Computed values

NiZnSi (Pnma) was studied in DFT (r2SCAN), where its states at the Fermi level per eV per atom of its element (Ni 3d) equals 0.35, its states at the Fermi level per eV per atom of its element (Zn 3d) equals 0.015 and its states at the Fermi level per eV per atom of its element (Si 3p) equals 0.26.
Ir8Ni2V (C2/m) was studied in DFT (r2SCAN), where its states at the Fermi level per eV per atom of its element (V 3d) equals 0.78, its states at the Fermi level per eV per atom of its element (Ni 3d) equals 1.20 and its states at the Fermi level per eV per atom of its element (Ir 5d) equals 0.77.
Within DFT (r2SCAN), Ti2MnFe3 (R-3m) is found to have a states at the Fermi level per eV per atom of its element (Ti 3d) of 0.34, a states at the Fermi level per eV per atom of its element (Mn 3d) of 0.30 and a states at the Fermi level per eV per atom of its element (Fe 3d) of 0.32.
Within DFT (r2SCAN), AlAuLu (P-62m) is found to have a states at the Fermi level per eV per atom of its element (Lu 5d) of 0.69, a states at the Fermi level per eV per atom of its element (Lu 4f) of 0.003, a states at the Fermi level per eV per atom of its element (Au 5d) of 0.077 and a states at the Fermi level per eV per atom of its element (Al 3p) of 0.46.
Within r2SCAN+rVV10, BiSnSc4Te2 (P2/m) is found to have a states at the Fermi level per eV per atom of its element (Sc 3d) of 0.51, a states at the Fermi level per eV per atom of its element (Sn 5s) of 0.002, a states at the Fermi level per eV per atom of its element (Sn 5p) of 0.081, a states at the Fermi level per eV per atom of its element (Bi 6s) of 0.002, a states at the Fermi level per eV per atom of its element (Bi 6p) of 0.064 and a states at the Fermi level per eV per atom of its element (Te 5s) of 0.002.
Within DFT (r2SCAN), ZnLa4Ca (P4/mmm) is found to have a states at the Fermi level per eV per atom of its element (Ca 3d) of 0.68, a states at the Fermi level per eV per atom of its element (La 5d) of 1.13, a states at the Fermi level per eV per atom of its element (La 4f) of 0.12 and a states at the Fermi level per eV per atom of its element (Zn 3d) of 0.014.
TiFe2Ba3O9 (P-3m1) was studied in r2SCAN+U, where its states at the Fermi level per eV per atom of its element (Ba 5d) equals 0.009, its states at the Fermi level per eV per atom of its element (Fe 3d) equals 0.061, its states at the Fermi level per eV per atom of its element (Ti 3d) equals 0.018 and its states at the Fermi level per eV per atom of its element (O 2p) equals 0.26.
Within r2SCAN+rVV10, ScLa3Te4 (Cmmm) is found to have a states at the Fermi level per eV per atom of its element (La 5d) of 0.92, a states at the Fermi level per eV per atom of its element (La 4f) of 0.23, a states at the Fermi level per eV per atom of its element (Sc 3d) of 1.50, a states at the Fermi level per eV per atom of its element (Te 5s) of 0.005 and a states at the Fermi level per eV per atom of its element (Te 5p) of 0.073.
Within DFT (r2SCAN), Ga4AgCoSc2 (Amm2) is found to have a states at the Fermi level per eV per atom of its element (Sc 3d) of 0.62, a states at the Fermi level per eV per atom of its element (Co 3d) of 0.95, a states at the Fermi level per eV per atom of its element (Ag 4d) of 0.050, a states at the Fermi level per eV per atom of its element (Ga 4s) of 0.020 and a states at the Fermi level per eV per atom of its element (Ga 4p) of 0.21.
SnTi4C2As (P-6m2) was studied in DFT (r2SCAN), where its states at the Fermi level per eV per atom of its element (Ti 3d) equals 0.49, its states at the Fermi level per eV per atom of its element (Sn 5s) equals 0.010, its states at the Fermi level per eV per atom of its element (Sn 5p) equals 0.078, its states at the Fermi level per eV per atom of its element (C 2p) equals 0.022, its states at the Fermi level per eV per atom of its element (As 4s) equals 0.002 and its states at the Fermi level per eV per atom of its element (As 4p) equals 0.19.
Within DFT (r2SCAN), HfTi3Ga4 (Pmma) is found to have a states at the Fermi level per eV per atom of its element (Hf 5d) of 0.69, a states at the Fermi level per eV per atom of its element (Ti 3d) of 0.97, a states at the Fermi level per eV per atom of its element (Ga 4s) of 0.025 and a states at the Fermi level per eV per atom of its element (Ga 4p) of 0.16.
Zn5Cu6Hf (Cmmm) was studied in DFT (r2SCAN), where its states at the Fermi level per eV per atom of its element (Hf 5d) equals 0.89, its states at the Fermi level per eV per atom of its element (Cu 3d) equals 0.065 and its states at the Fermi level per eV per atom of its element (Zn 3d) equals 0.007.
Ga4Pt2CaBa (Amm2) was studied in DFT (r2SCAN), where its states at the Fermi level per eV per atom of its element (Ba 5d) equals 0.44, its states at the Fermi level per eV per atom of its element (Ca 3d) equals 0.31, its states at the Fermi level per eV per atom of its element (Pt 5d) equals 0.21, its states at the Fermi level per eV per atom of its element (Ga 4s) equals 0.055 and its states at the Fermi level per eV per atom of its element (Ga 4p) equals 0.44.
Within DFT (r2SCAN), GaZn3Ag4Sr2 (P-4m2) is found to have a states at the Fermi level per eV per atom of its element (Sr 4d) of 0.58, a states at the Fermi level per eV per atom of its element (Ag 4d) of 0.041, a states at the Fermi level per eV per atom of its element (Zn 3d) of 0.005, a states at the Fermi level per eV per atom of its element (Ga 4s) of 0.039 and a states at the Fermi level per eV per atom of its element (Ga 4p) of 0.75.
Within DFT (r2SCAN), Y3HfP4 (Cmmm) is found to have a states at the Fermi level per eV per atom of its element (Y 4d) of 0.24, a states at the Fermi level per eV per atom of its element (Hf 5d) of 0.43 and a states at the Fermi level per eV per atom of its element (P 3p) of 0.077.
Within DFT (r2SCAN), RuTi5 (P63/mmc) is found to have a states at the Fermi level per eV per atom of its element (Ti 3d) of 1.02 and a states at the Fermi level per eV per atom of its element (Ru 4d) of 0.18.